Calculated properties

BaPb3S2Se2 (space group R-3m) / WC / electron effective mass m*: 0.19 m_e